Computed values

crystal & space group & theory & bare conduction-electron plasma energy E$_p$ [eV] & minimum unscreened ħω_p over polarizations [eV] & lowest-energy plasmon [eV] & fraction of incident sunlight absorbed by an opaque specimen [%] & luminous transmittance of a 10 nm thick film [%] & hyperbolic bandwidth [eV] \\
\hline
Co1 Ga5 Hf1 & P4/mmm, No. 123 & r2SCAN & 5.30 & 3.29 & 15.47 & 42 & 24 & 0.00 \\